Calculated properties

[rev-vdW-DF2] Br1 Ge1 I1 [C2/m, No. 12]: atomic volume = 32.9 Å^3/atom
[DFT-PBEsol] Sr-Au-Zn compound Sr₄AuZn₃ [Pmm2, No. 25]: enthalpy of formation = -0.32 eV atom⁻¹
[DFT-PBEsol] YHfNO2 [I212121]: electron band mass = 0.54 m_0
[DFT-PBEsol] NbRu2Al [Fm-3m]: bulk modulus B0 = 249 GPa